DFT results

trigonal InGa3Al2N6 (indium gallium aluminum nitride) (P3m1, trigonal), Hg(Al) (site 1 of 2), sublattice concentration 1/6
functional: DFT (PBE)
remark: doubtful: it includes the strain energy of another functional's geometry
substitution energy: 5.91 eV